r²SCAN gives a pair of substitutional ruthenium (replacing aluminum) and interstitial hydrogen atoms in Al (Fm-3m) (108-atom host supercell) (remark: not checked against measurements; only an order of magnitude, with no vibrational entropy) a log₁₀ Keq for the pairing reaction X + Y ⇌ XY at 100 °C (dilute limit, concentrations normalized per host atom) of 2.2 and a log₁₀ Keq for the pairing reaction X + Y ⇌ XY at 400 °C (dilute limit, concentrations normalized per host atom) of 1.7.
r2SCAN+rVV10 gives wurtzite GaN co-doped with Li (12.5% of cation sites) and Si (25% of cation sites) (0 GPa, Ga30Si12Li6N48 quasirandom supercell, single configuration) (remark: this method missed its lab check) an electronic dielectric constant in the basal plane of 4.98 and a high-frequency dielectric constant parallel to the c axis of 5.16.
r2SCAN+rVV10//rev-vdW-DF2 gives the reaction Ru(C2H5)Cp(CO)2* → Ru(cyclo[CCHCHCHCH])(C2H5)(CO)2* + H* on Ru(10-15) (remark: the same calculation in rev-vdW-DF2 missed its lab check) a barrier height from the adsorbed reactant to the transition state of 0.33 eV and an apparent activation energy relative to the gas-phase reactant of -3.68 eV.
transition-state theory on rev-vdW-DF2//r2SCAN+rVV10 (no better than guessing on published processes) gives the initial uptake of MoCl5 with no inhibitor on bare Mo(110) versus amorphous SiO2 with 4.1 Si-CH3 per nm² (precursor partial pressure 10 Pa) (remark: this method missed its lab check on sticking probabilities; first steps on ideal surfaces, not a film's selectivity; one patch of a glass that a learned potential made; the limits are for a further step that takes 1 s or no time; the slab may have a lower form; this approach missed its lab check on selectivity; uptake on Mo(110) may be too high) a lower limit of log10 of the uptake rate on Mo(110) over that on methylated SiO2 (250 °C) of 18.9, a lower limit of log10 of the uptake rate on Mo(110) over that on methylated SiO2 (400 °C) of 15.8, a lower limit of log10 of the uptake rate on Mo(110) over that on methylated SiO2 (550 °C) of 13.8, a upper limit of log10 of the uptake rate on Mo(110) over that on methylated SiO2 (250 °C) of 22.2, a upper limit of log10 of the uptake rate on Mo(110) over that on methylated SiO2 (400 °C) of 18.4 and a upper limit of log10 of the uptake rate on Mo(110) over that on methylated SiO2 (550 °C) of 16.0.